DFT results

K2NaSb (space group F-43m) by WC => atomic volume 32.5 Å³ per atom